When trigonal CsK3Na8 (space group P3m1, No. 156) is calculated with r2SCAN meta-GGA, the average QTAIM atomic volume of Cs is 57.9 Å3, the average QTAIM atomic volume of K is 36.0 Å3 and the average QTAIM atomic volume of Na is 51.0 Å3.
We ran r2SCAN+rVV10 on monoclinic Cs2N2Te7Y6 (space group C2/m, No. 12) and found that its average QTAIM atomic volume of Cs is 39.5 Å3, its average QTAIM atomic volume of Y is 15.9 Å3, its average QTAIM atomic volume of N is 17.0 Å3 and its average QTAIM atomic volume of Te is 49.0 Å3.